We ran SevenNet-0 (machine-learned potential) on Ca3Sn5 (Cmcm) and found that its GH is 5.28 GPa, its Young's modulus E in the Hill approximation is 15.03 GPa, its highest phonon frequency at q = 0 for the cell used in the calculation is 133.4 cm-1, its polycrystalline Poisson's ratio ν (Hill average) is 0.422, its isotropic aggregate VP is 2.750 km/s and its shear sound speed (polycrystalline) is 1.008 km/s.
We ran PET-OMat-S (machine-learned potential) on tetragonal ordered Mg₀.₂Zn₀.₈Zr (No. 123) and found that its GH is 29.93 GPa, its Young's modulus E in the Hill approximation is 80.79 GPa, its stiffness matrix element C11 is 113.3 GPa, its stiffness matrix element C12 is 82.76 GPa, its stiffness matrix element C13 is 84.50 GPa and its stiffness matrix element C33 is 89.48 GPa.
We ran PET-OMAD-S (machine-learned potential) on rhombohedral ordered Mg₀.₂Hg₀.₄Zn₀.₄Te (No. 160) and found that its GH is 13.84 GPa, its Young's modulus E in the Hill approximation is 37.34 GPa, its stiffness matrix element C11 is 62.41 GPa, its stiffness matrix element C12 is 31.14 GPa, its stiffness matrix element C13 is 27.92 GPa and its stiffness matrix element C33 is 72.82 GPa.
We ran PET-MAD-S 1.6 (machine-learned potential) on LaCu2P2 (I4/mmm) and found that its GH is 43.41 GPa, its Young's modulus E in the Hill approximation is 111.8 GPa, its stiffness matrix element C11 is 200.3 GPa, its stiffness matrix element C12 is 42.04 GPa, its stiffness matrix element C13 is 63.14 GPa and its stiffness matrix element C33 is 93.90 GPa.